| compound | space group | functional | result |
|---|---|---|---|
| monoclinic YMn₃In₉ | C2/m, no. 12 | HSE | total magnetic moment per atom 0.84 μB per atom |
| hexagonal InAlS₃ | P6₃/mmc, no. 194 | r²SCAN | electron effective mass m* 0.19 mₑ |